{"formula": "a-Al2O3 (7.2 OH/nm²)", "case": "reaction [C4H9O3P]H* + HfCl4 → [C4H9O3P]HfCl3* + HCl at a full inhibitor layer of butylphosphonic acid (bound by BuPO3H2 + OH* → PC4H10O3* + H2O; 5.4 per nm²), cell footprint 1.11 nm², gas pressure set to 10 Pa", "xc": "transition-state theory on r2SCAN+rVV10", "remark": "not checked against measurements; from a constrained structure, not a true saddle; one patch of a glass that a learned potential made; the reference layer relaxed to a lower form; the slab has a lower form; the top may be a constrained point on the way into the layer; with estimated vibrations", "Arrhenius activation energy of the reaction from the adsorbed state (250 °C) [eV]": 0.81, "log10 of the prefactor of the reaction from the adsorbed state in s⁻¹ (250 °C)": 12.5, "log10 of the rate constant of the reaction from the adsorbed state in s⁻¹ (250 °C)": 4.7, "log10 of the reaction probability per collision (250 °C)": -8.9}
{"formula": "BCl3/a-InGaZnO4, clean amorphous surface", "case": "adsorbed as the whole molecule, 0.86 per square nanometre", "xc": "ωB97M-V//r2SCAN+rVV10", "remark": "not checked against measurements; partly dissociated, with a bond stretched by over 18%; one small patch, and a learned potential made the glass; at best metastable, as a reacted form is lower in r2SCAN+rVV10", "adsorption energy (negative if bound) [eV]": -2.39}
{"formula": "asymmetric Σ3 (110)/(114) tilt boundary about [1-10] in rock-salt-structured MgO", "xc": "DFT-r2SCAN", "radius of the largest interstitial hole, to the nearest nucleus [Å]": 2.01}
{"formula": "gas-phase reaction Al(NEt2)3 → AlH(NEt2)2 + EtN=CHMe", "xc": "transition-state theory on PBE0-D3(BJ)", "remark": "not checked against measurements; the saddle lies below the separated products", "log10 of the high-pressure rate constant in s⁻¹ (200 °C)": -3.6, "log10 of the high-pressure rate constant in s⁻¹ (300 °C)": -0.7, "log10 of the high-pressure rate constant in s⁻¹ (400 °C)": 1.4}
{"formula": "gas-phase reaction WF6 + Si(OOH)(OSiH3)3 → W(OOSi(OSiH3)3)F5 + HF", "case": "second reactant: a molecular model of a hydroperoxide; surface modeled: silica", "xc": "transition-state theory with Eckart tunneling on PBE0-D3(BJ)//ωB97X-D3(BJ)", "remark": "not checked against measurements", "log10 of the rate constant in cm³ molecule⁻¹ s⁻¹ (100 °C, high-pressure limit)": -26.2, "log10 of the rate constant in cm³ molecule⁻¹ s⁻¹ (200 °C, high-pressure limit)": -24.1, "log10 of the rate constant in cm³ molecule⁻¹ s⁻¹ (300 °C, high-pressure limit)": -22.7, "log10 of the rate constant in cm³ molecule⁻¹ s⁻¹ (400 °C, high-pressure limit)": -21.7}
{"formula": "SiH2 adsorbate on the (101) surface of α-cristobalite SiO2 with a single silanol coverage of 4.9 per nm²", "case": "coverage 0.61 per nm², reacted: SiOH3 (with OH from the surface, on Si)", "xc": "r2SCAN+rVV10", "remark": "this method missed its lab check; other products may be lower", "reactive adsorption energy from the gas (negative if exothermic) [eV]": -2.58}
{"formula": "the reaction (CH3)3CN* + O* → CH3C(CH2)(CH3)N* + OH* on Mo(111)", "xc": "RPBE//rev-vdW-DF2", "activation barrier from the separately adsorbed reactants [eV]": 1.02}
{"formula": "a free-standing (001) film of 2 cation layers cut from α-PbO2-type (Pbcn) GeO2", "case": "indexed on a 4.3 × 5.3 × 4.8 Å cell, bare", "xc": "r2SCAN+rVV10", "remark": "not checked against measurements; the film left that phase as it relaxed, and what it became depends on the search", "spacing between cation layers 1 and 2 (counted from the surface, mean of both faces) [Å]": 2.171}
{"formula": "a-InZnO (In:Zn = 1:3)", "case": "Zn atom (bonded to 4 O; 3.54 Å from the defect) at interstitial H (charge +1; as a hydroxyl; nearest metals Zn at 2.5 Å, In at 2.6 Å, Zn at 2.6 Å, Zn at 2.6 Å and Zn at 2.6 Å)", "xc": "DFT-r2SCAN", "remark": "such values missed their lab check; a learned potential made the glass", "quadrupole coupling C_Q of ⁶⁷Zn [MHz]": 17.3, "field-gradient asymmetry η": 0.70}
{"formula": "structurally amorphous WC", "case": "quenched from the melt", "xc": "r2SCAN on PBEsol geometries", "remark": "some light atoms bonded to each other; a learned potential made the glass", "rough share of the projected density of states at the Fermi level (on W) [%]": 88, "rough share of the projected density of states at the Fermi level (on C) [%]": 12}
{"formula": "CaTiO3 (perovskite, 8 f.u. cell, 1 La in place of Ca, 1 Al in place of Ti)", "case": "single stress-free SQS cell, P1, axes apc ≤ bpc ≤ cpc", "xc": "r2SCAN+rVV10", "remark": "not checked against measurements; the cell is polar, so this may be a frozen ferroelectric's response; includes local shifts around the defects", "ionic polarization from formal charges [μC/cm²]": 1.9}
{"formula": "the gas-phase reaction SiF3(OEt) → SiF3(OH) + C2H4", "xc": "ωB97M-V//PBE0-D3(BJ)", "remark": "not checked against measurements", "reaction enthalpy at 298 K [kJ/mol]": 57.8, "Gibbs energy of reaction at 298 K and 1 bar [kJ/mol]": 11, "Gibbs energy of reaction at 500 K and 1 bar [kJ/mol]": -23, "Gibbs energy of reaction at 700 K and 1 bar [kJ/mol]": -58}